Computed values

With PET-MAD-S 1.6+D3(BJ) (machine-learned potential), we obtain for In3GaN4 (P-43m) a mixing energy relative to GaN and InN in the F-43m structure of 30.72 meV/atom. Calculations on InGaN2 (P-4m2) with HSEsol (remark: doubtful: it includes the strain energy of another functional's geometry) yield a mixing energy relative to GaN and InN in the F-43m structure of 51.00 meV/atom.